First-principles data

r²SCAN+SOC predicts that Ti2Sn (P63/mmc) (+1.2% biaxial strain in the (10-10) plane) has a density of states N(E) averaged over approximately EF ± 0.2 eV of 0.503 states/eV per atom, a total energy per atom referenced to zero strain of 3.773 meV per atom and a direction-averaged in-plane stress σip (positive for tension) of 2.739 GPa. PET-OMat-S (machine-learned potential) predicts that Sc6CoNi (Pmmm) (-1.2% strain applied along the [010] axis) has a mean atomic volume of 20.3 Å³/atom. HISS predicts that BaEuAg2Cu2Ge4 (C222) (+2% strain applied along the [001] axis) (remark: doubtful) has a density of states N(E) averaged over approximately EF ± 0.2 eV of 0.294 states/eV per atom. r2SCAN meta-GGA predicts that WCo2Pt (P4/mmm) (remark: doubtful: a missing or small moment may come from starting with too little spin, or none) has a shear modulus (VRH average) of 147.7 GPa, an E_Hill of 381.4 GPa, a single-crystal elastic constant C11 of 480.3 GPa, a single-crystal elastic constant C12 of 219.7 GPa, a single-crystal elastic constant C13 of 233.1 GPa and a single-crystal elastic constant C33 of 412.8 GPa. optPBE-vdW gives PtNi (Pmmn) a net spin moment of 0.54 μB per atom. Measurements on PtNi (disordered, Fm-3m) find a saturation moment per atom of 0.25 μB (disordered, vibrating sample magnetometer). SevenNet-0 (machine-learned potential) predicts that MgSc2Fe (P4/mmm) (+1% biaxial strain in the (001) plane) has a total energy per atom referenced to zero strain of 1.221 meV per atom and a direction-averaged in-plane stress σip (positive for tension) of 0.993 GPa. PBEsol+SOC gives Ta5Mn4Fe (P4/mmm) a net spin moment of 0.06 μB per atom. WC predicts that TlVF8 (Amm2) (+2% uniaxial deformation along [001], cell otherwise fixed) has a CBM effective mass of 0.49 m₀. DFT (PBEsol) predicts that K2SrPbGe2O7 (P3) has a strong-absorption edge at α = 10 × 10⁴ cm⁻¹ of 3.618 eV, a spectral reflectance at 589 nm of 11.04 %, a n(589 nm) of 1.995, an extinction coefficient k at 589 nm of 0.000, a n(193 nm) of 1.865 and an extinction coefficient k at 193 nm of 1.024. r2SCAN meta-GGA predicts that ordered Hg0.6Zn0.4S (I-4m2) (+1% uniaxial deformation along [001], cell otherwise fixed) has a calculated Eg (direct) of 0.585 eV. r²SCAN+D3(BJ) predicts that TiW3S4Se4 (P3m1) has a mean atomic volume of 19.5 Å³/atom. TM gives Ti2NbCrC3 (Cm) (remark: doubtful: it includes the strain energy of another functional's geometry) a formation energy from the elements of -0.65 eV per atom. HSEsol predicts that Cd2SnGeP4 (P1) has a calculated band gap of 0.19 eV. r2SCAN meta-GGA predicts that Cs4AsI (R-3m) (ordered P2/m structure with 50% unlike-atom pairs) has an energy difference ΔE with respect to the R-3m ordered configuration of 0.001 meV per atom. HSE06@PBE predicts that a 2D sheet of ordered As2S1.5Te1.5 (strained +1.5% along both in-plane axes) has a calculated band gap of 1.27 eV. HSE06 hybrid DFT predicts that SnMo2S2Se4 (P3m1) has a density of states N(E) averaged over approximately EF ± 0.2 eV of 0.155 states/eV per atom. r2SCAN meta-GGA gives La2FeAlO6 (C2/m) (+2% (001) biaxial strain) a largest local spin magnetic moment μ_spin of 4.105 μB, a total energy per atom referenced to zero strain of 10.18 meV per atom and a direction-averaged in-plane stress σip (positive for tension) of 7.048 GPa. HSE06 hybrid DFT gives Sr3Mg2Bi4 (C2/m) a calculated band gap of 0.00 eV. DFT-LDA predicts that C6HI2N3O6 (C2) (remark: doubtful: it includes the strain energy of another functional's geometry) has a formation energy from the elements of -0.18 eV per atom. HSE12s gives γ′-Ni3Al (Pm-3m) a calculated band gap of 0.00 eV. In the lab, it shows a band gap of 0 eV (Cu3Au type, a metal, no gap). HSE06 hybrid DFT gives AgScSeS (R3m) a calculated band gap of 2.12 eV. HSE06 hybrid DFT predicts that Co2CuAl4 (I4/mmm) has a density of states N(E) averaged over approximately EF ± 0.2 eV of 0.387 states/eV per atom. HSE03 gives Sn3SeTe2 (I4/mmm) (P = 4 GPa) a calculated band gap of 0.00 eV. SCAN gives RhPd8 (I4/mmm) (+1.5% (001) biaxial strain) a density of states N(E) averaged over approximately EF ± 0.2 eV of 2.076 states/eV per atom.